In the lab, InLiTe2 (I-42d) shows a band gap of 1.46 eV (chalcopyrite) and a density of 4.87 g/cm³ (tetragonal). We ran HSE06+D3 on InLiTe2 (space group I-42d, no. 122) and found that its theoretical minimum direct band gap is 2.47 eV, its theoretical SOC-corrected band gap is 2.16 eV, its calculated density is 5.08 g cm⁻³ and its formation energy with respect to competing phases is -23 meV/atom.

When Ga9Ni6Co2LiAs2 (010) (space group P2/m, no. 10) is calculated with r²SCAN, the r2SCAN molecular adsorption energy of H2O is -0.69 eV.

We ran r²SCAN on Sn5Cu2Pt3Hf3Sc2 (space group C2, no. 5) and found that its formation energy per atom is -0.86 eV atom⁻¹.

When In4CdAs4Se (space group R3m, no. 160) is calculated with r2SCAN+rVV10, the magnetization M is 0.00 μB/atom.

We ran r²SCAN on interstitial He in KLaO2 (space group P63/mmc) (remark: in a cell of 24 atoms) and found that its Eb of one added He atom is -0.44 eV and its partial atomic volume of a single added He atom is 3.3 Å³.

When TiMgTeO6 (space group P42nm, no. 102) is calculated with PBE0, the mean atomic volume is 10.7 Å³/atom.

We ran r²SCAN on Nd3Si6N11 (space group P21/c, no. 14) and found that its mean atomic volume is 12.2 Å³/atom.

When Bi2Mg5Te2 (space group P-3m1, no. 164) is calculated with r2SCAN+rVV10, the shear modulus μ is 12 GPa and the modulus of elasticity is 32 GPa.